K6CdPb8 (C2/m)
functional: DFT (r2SCAN)
calculated electronic band gap: 0.00 eV

Ca6RhCu2 (#14)
functional: DFT (r2SCAN)
worst-axis resistivity scaling figure of merit ρ_0 × λ: 44.6 ×10⁻¹⁶ Ω m²

LaPdO3 (#167)
functional: hybrid DFT (HSE06)
largest absolute integrated magnetization in any Pd atomic sphere: 0.71 μB

2H-silver iron oxide (#194)
functional: r2SCAN+U
pressure coefficient of the band gap dE_g/dP: -3.0 meV/GPa
calculated V(dE_g/dV): 0.42 eV
calculated direct band gap deformation potential ∂E_g,dir/∂ln V: 0.62 eV
log-log slope of magnetic moment versus volume: 0.07
hydrostatic bulk modulus: 143 GPa

weberite-type Ag2CoGaF7
functional: hybrid DFT (HSE06)
largest absolute integrated magnetization in any Co atomic sphere: 2.64 μB

UPdIn (#189)
functional: DFT (r2SCAN)
G: 32.7 GPa
Young's modulus of elasticity: 87.8 GPa
ν: 0.34
density ρ: 11.3 g/cc
hydrostatic bulk modulus: 89.1 GPa
A_U: 1.7

CaAg2SbS4 (#119)
functional: DFT (r2SCAN)
S 3p-band center vs. E_F (occupied states): -2.83 eV

Y5Pt2Ag (#140)
functional: DFT (r2SCAN)
interstitial electron count per f.u.: 0.10